Ba$_{3}$PO$_{2}$N$_{2}$H (C2/c, no. 15) (carriers: holes) was studied in HSE06, where its minimum effective mass of holes over all directions at the HSE06 level equals 1.29 m0, its HSE06-calculated hole mass m$_{h}$ along the highest-mass direction equals 7.06 m0, its assured m*$_{DOS}$,h (HSE06) equals 4.06 m0, its N$_{v}$*K* for holes (HSE06) equals 2.6, its assured hole Fermi surface complexity factor (HSE06) equals 2.4 and its smallest HSE06 direct gap between the top two valence bands near the band edge equals 0.00 eV.